First-principles data

Task: estimate the r2SCAN meta-GGA result for Al2GaScO6 (No. 146).
Answer: mean atomic volume 9.4 Å³/atom

Task: estimate the r2SCAN meta-GGA result for Mn2BeSi3 (P4mm).
Answer: ΔHf -0.26 eV atom⁻¹

Q: What does DD-r2SCANH with spin-orbit coupling give for Re3Se4Cl (No. 2)?
A: The calculated Eg is 1.69 eV.
Measurements on it find a band gap of 1.58 eV (electronic gap, exfoliated multilayer flakes).

Task: estimate the HSE06 hybrid DFT result for Zr2GaMn2YN6 (No. 8).
Answer: calculated Eg 2.59 eV

Task: estimate the r2SCAN meta-GGA result for Zn2PdCo2 (No. 129) (remark: the magnetic order is undecided).
Answer: magnetic moment 0.73 μB per atom

Q: What does r2SCAN meta-GGA give for the (010) NiCo2As surface (No. 63)?
A: The surface energy per unit area is 0.85 J/m².

Task: estimate the r2SCAN meta-GGA result for ZnCu2V (No. 51).
Answer: ΔHf -0.05 eV atom⁻¹

Task: estimate the r2SCAN meta-GGA result for Zn2N (No. 164).
Answer: mean atomic volume 13.5 Å³/atom

Q: What does r2SCAN meta-GGA give for Al2Fe2TbB (No. 123)?
A: The degree of spin polarisation of a current flowing in the best direction is 0.00 %, the maximum altermagnetic spin splitting is 0.00 eV, the mean altermagnetic band splitting is 0.000 eV and the energy by which the lowest altermagnetic ordering is favored over its best non-AM competitor is -104.5 meV per magnetic atom.

Task: estimate the r2SCAN meta-GGA result for the (30-31) NiFe6Mn surface (No. 187).
Answer: surface energy per unit area 2.16 J/m²

Task: estimate the r2SCAN meta-GGA result for ordered Sn0.375Ge0.625 (No. 31).
Answer: ρ_calc 5.50 g cm⁻³, E_compound − E_competing phases 49 meV per atom, atomisation energy per atom 3.60 eV atom⁻¹ and DOS(EF) 0.01 per eV per atom

Task: estimate the r2SCAN meta-GGA result for AlCo4La (No. 65).
Answer: site magnetic moment (max.) 1.84 μB, volume magnetization μ0M 0.00 T, absolute spin polarisation at the Fermi level 0.00 % and energy change from FM to the most stable non-FM ordering -30 meV per magnetic atom